Compound & Symmetry & Case & Method & Remark & Result \\
\hline
step from cyclo[CH(O)CHCH2CHCHCH]* and O* (initial state) to cyclo[CH(O)CHCHCHCHCH]* and OH* (final state) on the Ir(111) facet & - & - & optB88-vdW//rev-vdW-DF2 & the same calculation in rev-vdW-DF2 missed its lab check & Ea relative to separately adsorbed reactants 1.59 eV \\
amorphous phase of In-Ga-Zn-O with 1:3:2 cation stoichiometry & - & O atom (bonded to 1 In, 1 Ga and 1 Zn; 3.85 Å from the defect) at interstitial H (charge -1; as a hydroxyl; nearest metals Zn at 2.4 Å, In at 2.7 Å, Ga at 2.7 Å, Zn at 2.7 Å and In at 2.8 Å) & r²SCAN & not checked against measurements; a learned potential made the glass; metals trap two of the electrons, and in HSE06 such forms are almost never as stable as charge +1; includes a lasting rearrangement of the glass; without the cell's charged background, about 0.2 eV higher per unit of positive charge; with the core hole its sign may differ & initial-state contribution to the O 1s binding energy shift from the average over O atoms in the defect-free film -0.68 eV; initial-state ΔBE(O 1s) vs. the same atom without the defect -0.49 eV \\
GaAs & F-43m & Mg_Ga at the As core of the 30° Shockley partial dislocation, Burgers vector 1/6⟨112⟩, line along ⟨110⟩, glide plane (111), core structure: glide set, with its core atoms paired along the line, one defect per 16.0 Å of line & HSE06 on r2SCAN geometries & the same calculation in r2SCAN missed its lab check in Si; includes the potential of a charged line, which depends on the cell & binding energy to the dislocation (positive = attractive) at a Fermi level 0.12 eV above the VBM 0.58 eV; binding energy to the dislocation (positive = attractive) at a Fermi level 0.93 eV above the VBM 0.58 eV \\
aqueous equilibrium [HfF4(H2O)2] + F⁻ ⇌ [HfF5(H2O)2]⁻ & - & - & PBE0-D3(BJ)/SMD//B3LYP-D4 with 12 explicit outer waters & the same calculation in ωB97M-V/SMD missed its lab check; the method's mean absolute error on like measurements is 2.2 log units & binding constant expressed as log10 K at 25 °C 2.7 \\
clean Ta(110) & - & aniline adsorbed, lateral cell area: 1.23 nm² & transition-state theory on r2SCAN+rVV10 & - & Arrhenius Ea for molecular desorption at 250 °C 3.97 eV; log10(ν_des / s⁻¹) for desorption of the intact molecule at 250 °C 19.5; log10 of the molecular desorption rate constant in s⁻¹ at 150 °C -27.8; log10 of the molecular desorption rate constant in s⁻¹ at 250 °C -18.8; log10 of the molecular desorption rate constant in s⁻¹ at 350 °C -12.6; log10 of the molecular desorption rate constant in s⁻¹ at 450 °C -8.2 \\
monoclinic HfO2 & - & N incorporated on the O sublattice, O site surrounded by 3 Hf atoms averaging 2.08 Å away, m_tot(q = +2) = 1 μB, m_tot(q = +1) = 0 μB, q = +1 not in its ground-state configuration & HSE & it has rearranged away from the named sites; one charge is never the lowest (negative U); such values missed their lab check & ΔE_rel at q = +2, initial geometry q = +1 1.72 eV; Huang-Rhys parameter for charge state +2, from the relaxed geometry of charge state +1 67; ħΩ (charge +2, +2/+1 configuration coordinate) 23 meV; ΔE_rel at q = +1, initial geometry q = +2 1.33 eV; Huang-Rhys parameter for charge state +1, from the relaxed geometry of charge state +2 47; ħΩ (charge +1, +2/+1 configuration coordinate) 24 meV \\
otherwise hydrogen-covered, 2×1-reconstructed (001) surface of silicon & - & reaction SnCl2(g) → SnCl2* (addition to dangling bonds; the Sn atom bridges the two sites) at the two atoms of one dimer (bare Si and bare Si), periodic cell with a 2.36 nm² cross section & HSE06-D3(BJ)//r2SCAN+rVV10 & its k-points omit Γ, so the gap may be too wide & theoretical E_gap (thin slab, incl. surface states, before reaction) 1.56 eV; E_HOMO − E_vac of the slab before the reaction step -5.34 eV; vacuum-aligned lowest empty level of the slab before the surface reaction -3.78 eV; theoretical band gap Eg of the thin slab with its surface states in the product-adsorbed configuration 2.39 eV \\
SnO2 (P42/mnm) with H on 3.12% of the O sites (1.7×10²¹ cm⁻³) & - & periodic array of neutral dopants, at the undoped r2SCAN lattice, no spin-orbit coupling & TASK on r2SCAN geometries & the same calculation in HSE06 missed its lab check; the Fermi level is uncertain & Fermi level relative to the valence band maximum 3.981 eV; increase in the optical absorption threshold energy 1.565 eV \\
isolated neutral Cr–Ga diatomic system & - & lowest electronic state found, head-on collision, vs. center-of-mass energy & scalar-relativistic MP2 & not checked against measurements & apsis of the collision at 3000 eV 0.3742 Å \\
gas-phase dissociation MoCp(OH)2⁻ → Mo(OH)2⁻ + Cp & - & - & ωB97M-V//ωB97X-D3(BJ) & not checked against measurements & E_diss at 0 K 3.54 eV \\
gas-phase reaction Mo(NEtMe)6 + NH3 → Mo(NH2)(NEtMe)5 + HNEtMe & - & - & r2SCAN-D4//PBE0-D3(BJ) & not checked against measurements; the barrier from the reactants' complex may be much higher & single-step enthalpy barrier at 298 K from separated reactants 246.8 kJ/mol \\
ClF3 adsorbed on amorphous SiO2 with 4.1 Si-CH3 per nm² & - & coverage 0.69 per nm², reacted: split into FCl (unbound), CH3F (with CH3 from the surface, unbound) and F (on Si), 2 Cl-F bonds opened & HSE06-D3//r2SCAN+rVV10 & not checked against measurements; one small patch, and a learned potential made the glass; other products may be lower & reactive adsorption energy relative to the gas-phase molecule (negative = exothermic) -6.20 eV \\
cyclo-CH2CH2CH2CHCH adsorbed on the Al/Rh-terminated RhAl(110) surface & - & - & optB88-vdW//rev-vdW-DF2 & the same calculation in rev-vdW-DF2 missed its lab check on binding energies & harmonic-oscillator adsorption free energy at 10 Pa, 200 °C 0.19 eV; harmonic-oscillator adsorption free energy at 10 Pa, 300 °C 0.46 eV; harmonic-oscillator adsorption free energy at 10 Pa, 400 °C 0.73 eV \\
InGaZnO4 & P2/m & Ga-on-Zn antisite adjacent to a Zn-on-Ga antisite, cation-ordered cell, minimum-energy defect configuration for every charge state & HSEsol & not checked against measurements & Ω_rel for q = +1 with EF at the valence-band maximum 2.2 Å3; relaxation volume for q = +1, EF at the CBM 5.8 Å3 \\
LaOs2Si2 & I4/mmm & r2SCAN structure & HSE06 + Boltzmann transport with a constant mean free path & the same calculation in r2SCAN missed its lab check; so anisotropic that a polycrystal's value can lie far from the mean & weak-field ordinary Hall coefficient at 295 K with the magnetic field along the a axis 3.23 ×10⁻¹⁰ m³/C; low-field ordinary Hall coefficient RH at 295 K for B ∥ c 0.819 ×10⁻¹⁰ m³/C; direction-averaged ordinary low-field Hall coefficient RH at 295 K (negative for electrons) 2.43 ×10⁻¹⁰ m³/C \\
Nb,N-codoped t-Hf0.5Zr0.5O2 (P42/nmc) with 6.25% Nb on the cation sublattice and 3.12% N on the anion sublattice & - & no applied stress, one SQS realization with cell contents Hf15Zr15Nb2O62N2 & GGA-PBEsol & not checked against measurements & orientationally averaged ε∞ 5.58 \\
C2H5 adsorbed on Ru(10-11) & - & simulation cell of 0.93 nm² in the surface plane & rev-vdW-DF2 & - & work function at a coverage of 7.6 per nm² 3.64 eV; mean atoms-in-molecules (Bader) net charge per adsorbate at 7.6 per square nanometre -0.28 e; work function at a coverage of 8.6 per nm² 3.46 eV; mean atoms-in-molecules (Bader) net charge per adsorbate at 8.6 per square nanometre -0.28 e; work function at a coverage of 9.7 per nm² 3.40 eV; mean atoms-in-molecules (Bader) net charge per adsorbate at 9.7 per square nanometre -0.28 e \\
CH3C(CH2)N(ads) → CH2C(CH2)N(ads) + H(ads) on Si-terminated TaSi2(10-12) & - & - & optB88-vdW//rev-vdW-DF2 & the same calculation in rev-vdW-DF2 missed its lab check; the surface itself rearranges & activation energy from the adsorbed reactant 1.31 eV \\
isolated neutral He–Zr diatomic system & - & lowest-lying state found, unrestricted orbitals & scalar-relativistic ωB97M-V & unlike r2SCAN's & excess of α over β electrons at an interatomic distance of 2 Å 2; excess of α over β electrons at an interatomic distance of 2.2 Å 2; excess of α over β electrons at an interatomic distance of 2.4 Å 2 \\
perovskite SrTiO3 with 3 Ba for Sr in 4 formula units & - & lowest arrangement found, (110) film at +2% biaxial strain, space group Pm, pseudocubic axes a ≤ b & PBEsol on r2SCAN+rVV10 geometries & not checked against measurements; for one orientation of the dopants & average Born effective charge of Ba along the a axis 2.77 e; ⟨Z*bb⟩ of Ba 2.77 e; mean Born effective charge Z*cc of Ba 2.80 e; average Born effective charge of Sr along the a axis 2.60 e; ⟨Z*bb⟩ of Sr 2.60 e; mean Born effective charge Z*cc of Sr 2.63 e \\
clean Co(0001) & - & reaction Ru(tmm)(CO)3 → C7H5O3Ru* + H* (by C-H scission; Ru(tmm)(CO)3 = tricarbonyl(trimethylenemethane)ruthenium) at a full inhibitor layer of acetylacetone (enol) (bound by Hacac → C5H7O2* + ½ H2; 2.7 per nm²), less one molecule per cell,, lateral cell area: 1.47 nm² & r2SCAN+rVV10 & not checked against measurements; no path to this product was searched; the inhibitors move aside, over an unknown barrier & E(adsorbed products) − E(separated reactants) -1.93 eV \\
amorphous indium-gallium oxide (2:1 In:Ga) & - & O atom (neighbours Ga at 1.84 Å (which has 4 O), In at 2.20 Å (5 O), In at 2.54 Å (6 O), In at 2.59 Å (5 O); 2.28 Å from the defect) at an O vacancy (charge +1; the missing O was bonded to 3 In and 1 Ga; nearest metals In at 1.9 Å, In at 2.1 Å, Ga at 2.2 Å, In at 2.7 Å and Ga at 3.3 Å) & LAK on r2SCAN geometries & a learned potential made the glass; this form is never the stable one in HSE06 & l = 0 component of the spin population in the atom's PAW augmentation sphere 0.005 electrons; p-projected spin density integrated over the atomic PAW sphere 0.054 electrons \\
CuS2 & Pnnm & (110) top surface, current along [001], single crystal with fully diffuse surfaces & r2SCAN + a Boltzmann size-effect model & not checked against measurements; its bulk resistivity comes from a calculation that missed its lab check & line resistivity at 295 K (5 nm CD, aspect ratio 1) 48.8 μΩ cm; line resistivity at 295 K (10 nm CD, aspect ratio 1) 36.3 μΩ cm; line resistivity at 295 K (20 nm CD, aspect ratio 1) 30.1 μΩ cm \\
wurtzite GaN co-doped with Sr (12.5% of cation sites) and Zr (12.5% of cation sites) & - & single-domain, fully relaxed Ga36Sr6Zr6N48 supercell, one special quasi-random structure & LDA & not checked against measurements & C11 249 GPa; C12 124 GPa; C13 109 GPa; C33 255 GPa; C44 63 GPa \\
TiN(001)/m-ZrO2(010)/TiN(001) stack with 5.5 excess O nm⁻² and an interstitial H & - & 3.3 Å deep in the electrode from interface 1, areal density 9.2×10¹³ cm⁻² & HSE & one site in one model; only metastable here & Bader charge of the H atom -0.41 e \\
a free-standing (101) film of 8 cation layers cut from polar orthorhombic (Pca21) Hf0.5Zr0.5O2 & - & polar axis c, Hf and Zr in alternate planes, bare & PBEsol on r2SCAN+rVV10 geometries & not checked against measurements & bulk energy of the parent phase with respect to monoclinic P21/c bulk 55.2 meV per cation; vacuum level offset ΔE_vac (positive polar face minus negative polar face) -1.96 eV \\
2×1 reconstruction of the Si0.5Ge0.5 (100) surface terminated with one chlorine per dimerized atom & - & reaction BCl3 → BCl2* + Cl* (with further changes of bonds, opening one of the surface's Si-Ge bonds), lateral cell area: 1.22 nm² & r2SCAN+rVV10 & one random arrangement of the alloy; other bonds change too & newly formed B-Ge bond length in the product 2.23 Å; newly formed Cl-Si bond length in the product 2.12 Å \\
amorphous Al2O3 with 7.2 F per nm² & - & reaction Al(hfac)2* + F* → Al vacancy + AlF(hfac)2(g) at a top Al atom (originally bonded to 2 O and 2 F), 1.11 nm² cell & r2SCAN+rVV10 & not checked against measurements; a state may be metastable; crowded by its periodic images; one patch of a glass that a learned potential made; the surface is metastable, as it has a lower form & ΔE_des of the etch product 3.04 eV \\
the reaction TaNI* → TaN* + I* on N-terminated ε-TaN(10-11) & - & - & rev-vdW-DF2 & this method puts whole depositions too far uphill & reaction energy with each species adsorbed separately -0.08 eV \\
rearranged form of hydroxylated hexagonal La2O3(0001), with OH, after replacing 10.0 OH per nm² by F & - & reaction OH(surface) + HF(g) → F(surface) + H2O(g), 1.20 nm² cell & rev-vdW-DF2//r2SCAN+rVV10 & not checked against measurements; a rebuilt layer, which a real surface needn't reach & mean energy change of the reaction on going from zero to this coverage -0.75 eV; mean differential reaction energy over the coverage step from 7.5 per nm² to this coverage -0.64 eV \\
gas-phase dissociative electron attachment e⁻ + GaH2(SiMe3) → GaH2⁻ + SiMe3 & - & - & B2GP-PLYP-D3(BJ)//ωB97X-D3(BJ) & not checked against measurements & thermochemical threshold Eth(0 K) 1.89 eV \\
gas-phase reaction RuBr3 + NH3 → RuBr2(NH2) + HBr & - & - & transition-state theory on ωB97M-V//PBE0-D3(BJ) & not checked against measurements; the products need a change of spin; the barrier from the reactants' complex may be much higher & log10(k_obs/s⁻¹) under pseudo-first-order conditions, 100 Pa co-reactant, 200 °C -2.6; log10(k_obs/s⁻¹) under pseudo-first-order conditions, 100 Pa co-reactant, 300 °C -1.6; log10(k_obs/s⁻¹) under pseudo-first-order conditions, 100 Pa co-reactant, 400 °C -0.8 \\